Crystal, Space group, Case, Theory, Remark, Result
CrVMoNbC2, P4mm, -, LAK, -, density of states within about 0.2 eV of the Fermi level 0.532 states/eV per atom
TaWSe3Te, P3m1, +3% shear strain between [0001] and [1-100], r2SCAN+rVV10, -, density of states within about 0.2 eV of the Fermi level 0.493 states/eV per atom
Ag4PdSr, P-6m2, -, HSE12s, -, density of states within about 0.2 eV of the Fermi level 0.272 states/eV per atom
cubic Laves phase Cr2Nb, -, -0.8% uniaxial strain parallel to [001], HISS+SOC, -, "density of states within about 0.2 eV of the Fermi level 0.559 states/eV per atom; energy relative to the unstrained cell -0.167 meV/atom; uniaxial stress, positive in tension 0.790 GPa"
AlRuTa, I4mm, -, MS2, -, density of states within about 0.2 eV of the Fermi level 0.472 states/eV per atom; mean Fermi velocity 3.232 10⁵ m/s
Na2Zn2GeSn, P-6m2, -, AM05+SOC, doubtful, density of states within about 0.2 eV of the Fermi level 0.342 states/eV per atom
AlNi4Sc, Cmmm, -, DFT-r2SCAN, -, density of states within about 0.2 eV of the Fermi level 0.556 states/eV per atom
TaNb2Mn, Immm, on the lattice of HfNb2Mn, DFT-HSE06, -, density of states within about 0.2 eV of the Fermi level 0.443 states/eV per atom; mean Fermi velocity 5.991 10⁵ m/s
NiVTi2, P4/mmm, -, DFT-r2SCAN, -, "density of states within about 0.2 eV of the Fermi level 1.082 states/eV per atom; mean Fermi velocity 3.176 10⁵ m/s; Drude plasma energy (mean over directions) 5.069 eV; Drude plasma energy (in the basal plane) 5.578 eV; Drude plasma energy (along c) 3.855 eV; resistivity times mean free path, ρλ (mean over directions) 7.115 10⁻¹⁶ Ω m²"
Co4RhHf, F-43m, in the NbRhCo4 lattice, OFR2, -, density of states within about 0.2 eV of the Fermi level 1.131 states/eV per atom; spin polarisation near the Fermi level -68.18 %; largest spin moment on one atom 1.555 μB
GaMg3N, Pm-3m, -, HISS, -, density of states within about 0.2 eV of the Fermi level 0.242 states/eV per atom
InIrLi2, F-43m, -, HSE12, -, density of states within about 0.2 eV of the Fermi level 0.252 states/eV per atom; mean Fermi velocity 10.00 10⁵ m/s
SnFeMnV, F-43m, -, r2SCAN+SOC, "doubtful: a missing or small moment may come from starting with too little spin, or none", density of states within about 0.2 eV of the Fermi level 0.084 states/eV per atom
PtIrSi, P4/nmm, -, r2SCAN-L, -, density of states within about 0.2 eV of the Fermi level 0.447 states/eV per atom
PtRh5, P4/mmm, -, DFT-HSE06, -, density of states within about 0.2 eV of the Fermi level 0.934 states/eV per atom
Ag2Au2CaBa, P-3m1, under 2 GPa, DFT-HSE06, -, density of states within about 0.2 eV of the Fermi level 0.276 states/eV per atom
AlMgZr8, P4/m, -, TM, -, density of states within about 0.2 eV of the Fermi level 1.031 states/eV per atom
Si4GeC3, P-43m, -0.8% biaxial strain parallel to (001), DFT-PBEsol, -, "density of states within about 0.2 eV of the Fermi level 0.137 states/eV per atom; energy relative to the unstrained cell 1.469 meV/atom; mean in-plane stress, positive in tension -2.398 GPa"
Mo2VTa, C2/m, -, DFT-r2SCAN, -, "density of states within about 0.2 eV of the Fermi level 0.821 states/eV per atom; mean Fermi velocity 5.373 10⁵ m/s; Drude plasma energy (mean over directions) 7.488 eV; resistivity times mean free path, ρλ (mean over directions) 6.076 10⁻¹⁶ Ω m²"
PtTa, Amm2, -, DFT (LDA), -, density of states within about 0.2 eV of the Fermi level 0.823 states/eV per atom
Al5N4As, I-4m2, -, DFT-r2SCAN, -, density of states within about 0.2 eV of the Fermi level 0.100 states/eV per atom
GaRuTi, Imma, in the ScRuGa lattice, DFT-PBEsol, -, "density of states within about 0.2 eV of the Fermi level 1.183 states/eV per atom; Drude plasma energy (mean over directions) 3.384 eV; resistivity times mean free path, ρλ (mean over directions) 10.73 10⁻¹⁶ Ω m²"
Cu2Si, Immm, -, DFT-r2SCAN, -, "density of states within about 0.2 eV of the Fermi level 0.255 states/eV per atom; mean Fermi velocity 8.772 10⁵ m/s; Drude plasma energy (mean over directions) 7.450 eV; resistivity times mean free path, ρλ (mean over directions) 8.880 10⁻¹⁶ Ω m²"
VReS3Se, P3m1, on the lattice of WReS3Se, r2SCAN+D3(BJ)+SOC, "doubtful: the cells may be in different spin or electronic states, so their differences needn't come from the stated change", density of states within about 0.2 eV of the Fermi level 0.502 states/eV per atom
WHfSi, Ima2, -, DFT-HSE06, -, density of states within about 0.2 eV of the Fermi level 0.356 states/eV per atom
CuIrRuNb, Pmmm, -, WC+SOC, -, density of states within about 0.2 eV of the Fermi level 0.900 states/eV per atom; mean Fermi velocity 2.710 10⁵ m/s
AuSrSi3, I4mm, -, DFT-HSE06, -, density of states within about 0.2 eV of the Fermi level 0.188 states/eV per atom
Hf2Ge, I4/mcm, +4.5% shear strain between [001] and [110], AM05, -, density of states within about 0.2 eV of the Fermi level 0.390 states/eV per atom
NiNbGe, P4/nmm, -, vdW-DF-cx, -, density of states within about 0.2 eV of the Fermi level 0.844 states/eV per atom
InAu2, Cmcm, -, DFT-r2SCAN, doubtful: it relaxed to a cell whose proportions differ from the given one's by over 8%, "density of states within about 0.2 eV of the Fermi level 0.309 states/eV per atom; Drude plasma energy (mean over directions) 7.907 eV; resistivity times mean free path, ρλ (mean over directions) 10.40 10⁻¹⁶ Ω m²"
PdCo5, P-3m1, -, PBEsol+SOC, -, "density of states within about 0.2 eV of the Fermi level 1.146 states/eV per atom; largest spin moment on one atom 1.753 μB; largest orbital moment on one atom, in size 0.090 μB"
AlNiMo, P-6m2, -, DFT-HSE06, -, density of states within about 0.2 eV of the Fermi level 0.632 states/eV per atom; spin polarisation near the Fermi level 32.10 %; largest spin moment on one atom 0.828 μB